LDA on r²SCAN+rVV10 geometries predicts that a free-standing HfO₂ slab (parent phase: polar orthorhombic Pca21, orientation: (001), cation layers: 6) (polar axis c, 1×2 cell, with 2 × (OH⁻ added on the positive face and H⁺ added on the negative face), doped with 1 La for Hf and 1 interstitial H per 52 Å² cell, dopants in the middle layers) (remark: not checked against measurements; sensitive to the arrangement of H; its sign can depend on which middle layer the dopants took) has a ΔE_vac(doped) − ΔE_vac(undoped) with ΔE_vac taken as positive minus negative polar face of -1.15 eV. r²SCAN+rVV10 gives a free-standing (001) film of 6 cation layers cut from polar orthorhombic (Pca21) HfO2 (polar axis c, 1×2 cell, with 2 × (OH⁻ added on the positive face and H⁺ added on the negative face), doped with 1 N for O and 1 F for O per 52 Å² cell, dopants in the outermost cation layer at the polarization's positive face) (remark: not checked against measurements; includes a lasting rearrangement of the host; sensitive to the arrangement of H) a ΔE_vac(doped) − ΔE_vac(undoped) with ΔE_vac taken as positive minus negative polar face of -0.25 eV.